Simulation summary

| Crystal | Case | Theory | Remark | Result |
|---|---|---|---|---|
| thermal ALD process for CoSi with CoCl₂ as the first precursor and SiH₂I₂ as the second reactant on Co- and Si-co-terminated CoSi(100) | doses: 10 Pa for 2 s then 100 Pa for 10 s, with 5 s purges | a mean-field microkinetic model on rev-vdW-DF2 (worse than guessing on published processes) | this model missed its lab check; growth from the precursor alone may be false; some by-products' volatility is assumed; whether it grows is reversed if a metal atom can join or leave the film with one halogen; by-products leave only because the model's crowding weakens their binding; unlimited, CVD-like growth from an endless supply of gas, off the film's composition; the amount may depend on the film's assumed reach | net Co GPC at 400 °C 40 atoms/nm²; net Si GPC at 400 °C 79 atoms/nm² |
| thermal ALD, film: CoSi₂, starting surface: CoSi₂(111), Si-terminated, pulse sequence: Co(CH₂CHCH₂)(CO)₃, Si₂Cl₆, H₂ | doses: 10 Pa for 2 s then 100 Pa for 10 s then 100 Pa for 10 s, with 5 s purges | a mean-field microkinetic model on rev-vdW-DF2 (worse than guessing on published processes) | this model missed its lab check; growth from the precursor alone may be false; the model has no sink for the precursor's carbon, so any that stays limits growth; no growth of CoSi2, with solid C favoured; that may be false, as this functional puts deposition too far uphill; not yet steady | net Co GPC at 200 °C 0.037 atoms/nm²; net Si GPC at 200 °C 0.0061 atoms/nm² |